First-principles data

## InGaZnO<sub>4</sub> quenched into the amorphous state at 3 K ps⁻¹, In atom (bonded to 6 O; 3.68 Å from the defect) at interstitial H (charge -1; as a hydroxyl; nearest metals Ga at 2.4 Å, Zn at 2.6 Å, Ga at 2.6 Å, In at 2.7 Å and In at 2.9 Å)
DFT (r2SCAN) results
remark: not checked against measurements; a learned potential made the glass; metals trap two of the electrons, and in HSE06 such forms are almost never as stable as charge +1; includes a lasting rearrangement of the glass; without the cell's charged background, about 0.2 eV higher per unit of positive charge; with the core hole its sign may differ
initial-state ΔBE(In 1s) vs. the In mean in the defect-free film: 0.08 eV
In 1s binding energy shift without final-state effects, relative to the same atom in the absence of the defect: 0.04 eV